DFT-HSE06 run on Cu2CdSnTe3Se (Cm) finished: atomic volume = 29.0 Å3/atom
DFT-r2SCAN run on hexagonal Ti3SiN2 (P63/mmc) finished: atomic volume = 11.3 Å3/atom
r²SCAN+rVV10 run on InSn2Te3 (P-3m1) finished: atomic volume = 31.0 Å3/atom
DFT-r2SCAN run on tetragonal Al4ZnNi (P4/mmm) finished: atomic volume = 16.0 Å3/atom